{"compound": "orthorhombic La2O5Ti", "system": "(101) surface, top layer O, then Ti, from the bulk band edges", "method": "r²SCAN", "IP [eV]": 5.79}
{"compound": "Ga2MgO6Te", "space_group": "C2/c, monoclinic", "system": "(11-1) surface, top layer GaO, then MgO, from the bulk band edges", "method": "r²SCAN", "IP [eV]": 6.34}
{"compound": "Li3NbO4", "space_group": "I-43m, cubic", "system": "neutral V_Nb, at the Nb-rich extreme", "method": "r²SCAN", "formation enthalpy [eV]": 13.57}
{"compound": "Ba5Cr5O14", "space_group": "C2/m, monoclinic", "system": "neutral V_O, 4i site at (0.33, 0, 0.01), O-rich conditions", "method": "r²SCAN+U", "ΔM_tot [μB]": 2}
{"compound": "AlN", "system": "V_N–C_N center", "method": "HSE06", "(0/−) charge transition level above the VBM [eV]": 4.68, "(0/−) charge transition level below the CBM [eV]": 0.92, "(−/2−) charge transition level above the VBM [eV]": 5.18, "(−/2−) charge transition level below the CBM [eV]": 0.42}
{"compound": "CoNi2", "space_group": "Immm", "system": "Ni migration by the vacancy mechanism, path: the easiest", "method": "r²SCAN on a learned potential's paths", "activation barrier for hopping [eV]": 1.16}
{"compound": "AgCuHgSnS4", "space_group": "I-4", "system": "(101) surface, ending in S over Cu", "method": "r²SCAN", "work function φ [eV]": 6.25}
{"compound": "Ba2GeO4", "space_group": "P21/c, monoclinic", "system": "O_i", "method": "DD-RSH-CAM", "(2+/+) charge transition level above the VBM [eV]": 2.15, "(2+/+) charge transition level below the CBM [eV]": 5.41, "(+/0) charge transition level above the VBM [eV]": 2.29, "(+/0) charge transition level below the CBM [eV]": 5.27, "(0/−) charge transition level above the VBM [eV]": 3.82, "(0/−) charge transition level below the CBM [eV]": 3.74}
{"compound": "Al2Cu3GaSe6", "space_group": "C2, monoclinic", "system": "hole self-trapping", "method": "r²SCAN", "remark": "no self-trapped carrier was found", "trapping energy [eV]": 0.00}
{"compound": "Cl2IrP", "space_group": "P3m1, trigonal", "method": "r²SCAN+rVV10", "energy of exfoliation [meV/Å²]": 16.9, "layer exfoliation energy (ΔE_exf) [meV atom⁻¹]": 44, "ΔV_vac across the monolayer [eV]": 0.41}
{"compound": "alpha-quartz-type AsGaO4", "system": "Ga_i, at the chemical potential limit most favorable to the defect", "method": "r²SCAN with HSE06 band edges", "remark": "further charges may be stable", "defect formation energy of the +3 charge state for EF at the valence band edge [eV]": -5.06, "defect formation energy of the +2 charge state for EF at the valence band edge [eV]": -2.05, "defect formation energy of the +1 charge state for EF at the valence band edge [eV]": 1.09, "defect formation energy of the 0 charge state for EF at the valence band edge [eV]": 6.33}
{"compound": "BBiNi2O10P2", "space_group": "P21/m, monoclinic", "system": "neutral V_O, 4f position, fractional coordinates 0.43, 0.05, 0.18, O-rich chemical potential", "method": "r²SCAN+U", "formation enthalpy [eV]": 4.76}
{"compound": "AlGaSn2Sr3", "space_group": "Imm2, orthorhombic", "system": "(101) surface, top layer Sr, then Sn, Sr, Sn, Sr and Ga", "method": "r²SCAN", "work function φ [eV]": 2.58}
{"compound": "Zr0.733Y0.267N", "space_group": "Fm-3m, cubic", "system": "random solid solution", "method": "r²SCAN", "mixing energy [meV atom⁻¹]": 5.7, "mixing enthalpy interaction parameter [eV per shared site]": 0.059, "spin magnetisation per atom [μB/atom]": 0.00, "crystal density [g/cm^3]": 6.88, "relative volume deviation from Vegard's law [%]": -0.7}
{"compound": "CaGa2O4", "space_group": "Pna21, orthorhombic", "system": "O_i, at the chemical potential limit most favorable to the defect", "method": "r²SCAN with HSE06 band edges", "ΔHf (EF = E_VBM + Eg/2) [eV]": 2.11}
{"compound": "Cu6Se8SnW", "space_group": "F-43m, cubic", "system": "Mg_Cu", "method": "r²SCAN with HSE06 band edges", "remark": "further charges may be stable", "ZPL energy for hole capture by the 0 charge state [eV]": 0.85, "lattice relaxation energy for hole capture by the 0 charge state [eV]": 0.10, "peak emission energy Eem for hole capture at charge 0 (if radiative) [eV]": 0.74, "300 K emission peak width (FWHM) for capture of a VBM hole by the 0 charge state [eV]": 0.17}